RbCaF3 (space group Pm-3m) by r2SCAN+rVV10 => shear modulus 31 GPa, elastic modulus (E) 78 GPa [measured: shear modulus 27.28 GPa (cubic perovskite, 298 K, Hill average of measured single-crystal elastic constants, ultrasonic pulse)]